Q: What does r2SCAN meta-GGA give for triclinic LaRe<sub>3</sub>CoB<sub>4</sub> (P-1, #2)?
A: The calculated band gap is 0.0 eV.

Task: estimate the r2SCAN+U result for monoclinic Li<sub>2</sub>VF<sub>5</sub> (C2/c, #15).
Answer: calculated band gap 2.0 eV

Q: What does DD-r2SCANH with spin-orbit coupling give for triclinic SrGe<sub>2</sub>O<sub>5</sub> (P-1, #2)?
A: The calculated band gap is 5.8 eV.

Q: What does HSE06 hybrid DFT give for triclinic LaCuSeS (P1, #1)?
A: The calculated band gap is 1.8 eV.